Formula & Case & Theory & Remark & Result \\
\hline
amorphous HfO2 on an amorphous InGaZnO4 substrate & model's 2 O atoms bonded to two Ga and two In in the amorphous InGaZnO4 in a stack & PBEsol on HSE06 geometries & atoms' shifts narrowly missed their lab check; one small model of the interface & site-averaged O 1s XPS binding energy shift from the mean peak position inside the amorphous InGaZnO4 (initial-state approximation) 0.24 eV; min. initial-state O 1s CLS (vs. a-InGaZnO4 interior average) 0.21 eV; O 1s ΔBE_max (initial state, vs. a-InGaZnO4 interior mean) 0.28 eV \\
amorphous In-Zn oxide (In:Zn = 1:5) & 12 O atoms (those within 4 Å of the defect) at an O vacancy holding one H (charge -1; as H on metal; the missing O was bonded to 1 In and 3 Zn; nearest metals Zn at 1.8 Å, Zn at 2.2 Å, In at 2.3 Å, Zn at 2.5 Å and Zn at 3.1 Å) & r2SCAN meta-GGA & not checked against measurements; a learned potential made the glass; it may ionize in a larger cell; metals trap two of the electrons, and in HSE06 such forms are almost never as stable as charge +1; without the cell's charged background, about 0.2 eV higher per unit of positive charge & site-averaged initial-state O 1s CLBE shift relative to the same sites without the defect 0.01 eV \\